First-principles data

Q: What does RPBE molecular dynamics give for one impact of a neutral 15 eV Ar atom on amorphous SiO2 with a free OH surface concentration of 1.4 × 10¹⁴ cm⁻² (incident along the normal, aimed at a point 0.1 Å from the middle of the widest gap between the top atoms, on a line that passes 0.78 Å from O 3.4 Å below the top and 1.48 Å from Si 3.7 Å below the top, slab at 0 K) (remark: not checked against measurements; one trajectory, not a mean; a learned potential made the glass)?
A: The number of slab bonds that remain broken is 0.00.

Q: What does r2SCAN-D4//ωB97X-D3(BJ) give for the gas-phase dissociative electron attachment e⁻ + Zn(OSiMe3)2 → Zn(OSiMe3)⁻ + OSiMe3 (remark: not checked against measurements)?
A: The thermochemical threshold at 0 K is 2.38 eV.

Task: estimate the r2SCAN result for C at the Σ19 (116) symmetric tilt grain boundary about [1-10] in bcc Mo (X_Mo substitutional at the GB, distance to GB plane 2.7 Å, one X atom per 0.61 nm²) (remark: this method missed its lab check; the solute relaxes over 1 Å off that site).
Answer: segregation energy relative to an interstitial site in bulk Mo (negative = favorable segregation) -1.24 eV

Task: estimate the r2SCAN+rVV10 result for the band of the bend of OH bonded to two Hf (mixed with the wag of OH2 bonded to Hf; bend of OH bonded to Hf; the lower in wavenumber of 2 such; 5 modes per cell) on hydroxylated monoclinic HfO2(-111) with terminal OH, bridging OH and H2O densities of 2.3, 2.3 and 2.3 nm⁻² respectively (cell covering 1.3 square nanometres) (remark: such values missed their lab check in r2SCAN+rVV10).
Answer: ω_harm (lowest mode of the band) 730 cm⁻¹ and harmonic wavenumber of the highest mode in the band 762 cm⁻¹